[RPBE//rev-vdW-DF2] surface reaction Ir(CH2CHCH2)(CO)3(ads) → Ir(CO)3(ads) + CH2CHCH2(ads) on Ir(211) at an initial CH2CHCH2 coverage of 2.2 nm⁻², 1.82 nm² cell (remark: only an estimate, as no saddle converged): transition-state energy relative to the gas-phase reactant = -0.19 eV, change in transition-state energy from the clean surface, with both energies relative to the gas = 1.26 eV
[rev-vdW-DF2] decomposition of surface-bound CH3CH2I to surface-bound CH2CH2I and H on Mo(110) with 1.8 coadsorbed CH2CHCHCH2 per nm², 1.12 nm² cell (remark: this method missed its lab check on clean surfaces' barriers; the layer has a lower arrangement that the search missed; any barrier to entering the layer is left out; the saddle is mainly another motion than the bond's breaking; further bonds break past the saddle): transition-state energy relative to the gas-phase reactant = -1.11 eV
[r2SCAN+rVV10//rev-vdW-DF2] elementary step H2O* → OH* + H* on the Ru(10-15) surface precovered by 2.4 Me-amd nm⁻², 1.69 nm² cell, Me-amd: N,N'-dimethylacetamidinate (remark: the same calculation in rev-vdW-DF2 missed its lab check on clean surfaces' barriers; any barrier to entering the layer is left out): transition-state energy relative to the gas-phase reactant = -0.08 eV
[r2SCAN+rVV10//rev-vdW-DF2] reaction Ti(CH3)2Cp2* → Ti(CH3)2(Cp)* + (Cp)* on Si-terminated C54-TiSi2(111) precovered with 8.8 Si per nm², 1.82 nm² cell (remark: the same calculation in rev-vdW-DF2 missed its lab check on clean surfaces' barriers; the search may have missed a lower arrangement of the layer): transition-state energy relative to the gas-phase reactant = 0.57 eV
[optB88-vdW//rev-vdW-DF2] cleavage of HI* to H* + I* on Rh(111) with a preadsorbed Cl adlayer of areal density 7.0 nm⁻², 1.01 nm² cell (remark: the same calculation in rev-vdW-DF2 missed its lab check on clean surfaces' barriers; any barrier to entering the layer is left out): transition-state energy relative to the gas-phase reactant = -0.20 eV
[optB88-vdW//rev-vdW-DF2] elementary step Nb(CH3)3Cl2* → Nb(CH2)(CH3)2Cl2* + H* on the Si-terminated (10-12) surface of NbSi2 at a preadsorbed Si coverage of 13.7 nm⁻², 1.53 nm² cell (remark: the same calculation in rev-vdW-DF2 missed its lab check on clean surfaces' barriers; the layer has a lower arrangement that the search missed): transition-state energy relative to the gas-phase reactant = 0.24 eV
[r2SCAN+rVV10//rev-vdW-DF2] surface reaction Si3H8_ad → SiH3SiHSiH3_ad + H_ad on Si-terminated MoSi2(112) (tetragonal phase) in the presence of 14.5 coadsorbed F per nm², 1.24 nm² cell (remark: the same calculation in rev-vdW-DF2 missed its lab check on clean surfaces' barriers; the layer has a lower arrangement that the search missed; the surface itself rearranges; counts from the reactant's rearranged layer; may include a further rebuilding of the surface): transition-state energy relative to the gas-phase reactant = 0.65 eV, change in transition-state energy from the clean surface, with both energies relative to the gas = 0.84 eV
[optB88-vdW//rev-vdW-DF2] RhCl(CO)2* ⟶ Rh(CO)2* + Cl* on a 7.6 nm⁻² I-precovered, Si-terminated RhSi(011) surface (MnP type, b < a < c), 1.58 nm² cell (remark: the same calculation in rev-vdW-DF2 missed its lab check on clean surfaces' barriers; any barrier to entering the layer is left out; the saddle is mainly another motion than the bond's breaking): transition-state energy relative to the gas-phase reactant = -0.27 eV